Formula	System	Theory	Remark	ΔE for removal of neutral H to infinity (all atoms frozen) [eV]
Si(110):H (one H per top Si atom) plus 6.4 nm⁻² of extra H	recoil ejection of H from the surface, outermost H coordinated to 1 Si of the surface, kicked straight out along the normal, lateral cell area 1.25 nm², 0 K	r²SCAN+rVV10 on r²SCAN geometries	the same calculation in r2SCAN missed its lab check on differences between elements' cohesive energies	3.83